| Crystal | Symmetry | Case | Theory | Remark | Result |
|---|---|---|---|---|---|
| KAsF6 | R-3m | (10-10) surface, ending in F (out of 3 F) over 2 F (out of 3 F) and KAs | DFT (r2SCAN) | - | energy of occupied surface states above the valence band maximum 0.14 eV; isotropic surface stress f (tensile positive) 0.2 N/m |
| CaFe2O4-type Y2SrO4(100) surface | - | a half-occupied layer of Sr termination above O | DFT (r2SCAN) | - | energy of occupied surface states above the valence band maximum 0.29 eV; bulk CBM minus lowest unoccupied surface-state energy 1.31 eV; isotropic surface stress f (tensile positive) 0.2 N/m |
| triclinic YSc3B4O12(11-2) surface | P-1 | 4 O termination above YSc3B4O4 | DFT (r2SCAN) | - | energy of occupied surface states above the valence band maximum 0.53 eV; isotropic surface stress f (tensile positive) 1.3 N/m |
| HfTi2Ni4Sb4 | I-42m | (101) surface, ending in half a plane of Sb over Ni | DFT (r2SCAN) | - | energy of occupied surface states above the valence band maximum 0.38 eV; bulk CBM minus lowest unoccupied surface-state energy 0.27 eV; isotropic surface stress f (tensile positive) 1.2 N/m |
| SrSnSiO5 | C2/c | (100) surface, ending in O over O and SrSnSiO | DFT (r2SCAN) | - | energy of occupied surface states above the valence band maximum 0.47 eV; bulk CBM minus lowest unoccupied surface-state energy 0.63 eV; isotropic surface stress f (tensile positive) 2.3 N/m |
| rhombohedral Tm6ReO12 (thulium rhenium oxide) | R-3 | (21-34) surface, Tm6ReO12 termination above Tm6ReO12 | DFT (r2SCAN) | 4f levels left out | energy of occupied surface states above the valence band maximum 0.23 eV; isotropic surface stress f (tensile positive) 0.0 N/m |
| tetragonal Ba3Lu2O6 (barium lutetium oxide) | I4/mmm | (001) surface, O termination above Ba | DFT (r2SCAN) | - | energy of occupied surface states above the valence band maximum 0.11 eV; isotropic surface stress f (tensile positive) 1.4 N/m |
| monoclinic Nb2SrO6(001) surface | - | 2 O termination above Sr | DFT (r2SCAN) | - | energy of occupied surface states above the valence band maximum 0.60 eV; isotropic surface stress f (tensile positive) -1.0 N/m |
| 10H-ZnS(21-30) surface | - | Zn3S3 termination above Zn4S4 | DFT (r2SCAN) | - | energy of occupied surface states above the valence band maximum 0.87 eV; isotropic surface stress f (tensile positive) 0.1 N/m |
| Sc2(SO4)3 | R-3c | (0001) surface, ending in Sc over 3 O | DFT (r2SCAN) | - | energy of occupied surface states above the valence band maximum 0.22 eV; bulk CBM minus lowest unoccupied surface-state energy 1.33 eV; isotropic surface stress f (tensile positive) 0.1 N/m |
| columbite-type V2ZnO6(310) surface | - | 3 O termination above ZnV2 | DFT (r2SCAN) | - | energy of occupied surface states above the valence band maximum 0.47 eV; isotropic surface stress f (tensile positive) -0.9 N/m |
| SiO2 | C2221 | (110) surface, ending in O over Si | DFT (r2SCAN) | - | energy of occupied surface states above the valence band maximum 2.81 eV; bulk CBM minus lowest unoccupied surface-state energy 1.15 eV; isotropic surface stress f (tensile positive) 0.6 N/m |
| tetragonal TmVO4 (thulium vanadium oxide) | I41/amd | (100) surface, O termination above TmVO2 | DFT (r2SCAN) | 4f levels left out | energy of occupied surface states above the valence band maximum 0.40 eV; isotropic surface stress f (tensile positive) 1.6 N/m |
| BaMo2(P2O7)2 | C2/c | (010) surface, ending in 2 O (out of 6 O) over half a plane of Ba, 2 P, 4 O (out of 6 O) and 2 O | r2SCAN+U | - | energy of occupied surface states above the valence band maximum 0.50 eV; bulk CBM minus lowest unoccupied surface-state energy 1.83 eV; isotropic surface stress f (tensile positive) 0.6 N/m |
| AgMgVO4 | Pnma | (101) surface, ending in O (out of Ag2VO) over 2 O, Ag2V (out of Ag2VO) and V | DFT (r2SCAN) | - | energy of occupied surface states above the valence band maximum 0.21 eV; isotropic surface stress f (tensile positive) 0.9 N/m |
| alpha-SrCN2(011) surface | Pnma | N termination above SrC | DFT (r2SCAN) | - | energy of occupied surface states above the valence band maximum 0.19 eV; bulk CBM minus lowest unoccupied surface-state energy 0.14 eV; isotropic surface stress f (tensile positive) -0.2 N/m |
| orthorhombic BaDy2S4 (barium dysprosium sulfide) | Pnma | (001) surface, S termination above BaS | r2SCAN+rVV10 | 4f levels left out | energy of occupied surface states above the valence band maximum 0.15 eV; isotropic surface stress f (tensile positive) 0.3 N/m |
| BeP2 | P41212 | (111) surface, ending in BeP2 over 3 P | DFT (r2SCAN) | - | energy of occupied surface states above the valence band maximum 0.56 eV; isotropic surface stress f (tensile positive) 0.6 N/m |
| AgHgAsS3 | Cc | (010) surface, ending in S over Hg | DFT (r2SCAN) | - | energy of occupied surface states above the valence band maximum 0.25 eV; isotropic surface stress f (tensile positive) -0.3 N/m |
| blossite (V2Cu2O7) | - | (110) surface, 3 O (out of CuVO4) termination above CuVO (out of CuVO4) and V | DFT (r2SCAN) | - | energy of occupied surface states above the valence band maximum 0.14 eV; isotropic surface stress f (tensile positive) 0.2 N/m |
| rhombohedral ZnGeF6(0001) surface | R-3 | a half-occupied layer of Zn termination above 3 F | DFT (r2SCAN) | - | energy of occupied surface states above the valence band maximum 0.56 eV; isotropic surface stress f (tensile positive) -0.4 N/m |
| InSbSe3 | Pnma | (103) surface, ending in Se over Sb, Se, 2 Se, Se, InSe and Sb | r2SCAN+rVV10 | - | energy of occupied surface states above the valence band maximum 0.11 eV; bulk CBM minus lowest unoccupied surface-state energy 0.60 eV; isotropic surface stress f (tensile positive) 0.4 N/m |
| Rb2PtC2 | P-3m1 | (21-30) surface, ending in Rb over PtC2 | DFT (r2SCAN) | - | energy of occupied surface states above the valence band maximum 0.82 eV; isotropic surface stress f (tensile positive) 0.2 N/m |
| triclinic Ba3Ge2B6O16(001) surface | P-1 | O termination above Ge, O, O and O | DFT (r2SCAN) | - | energy of occupied surface states above the valence band maximum 2.33 eV; isotropic surface stress f (tensile positive) 0.9 N/m |